Calculated properties

Crystal	Theory	Interface distance d_int [Å]
BaF2(111) covered by Be(0001)	r2SCAN+rVV10	2.16